Zr2AlSi in Amm2; r²SCAN+rVV10; formation energy: -0.8 eV/atom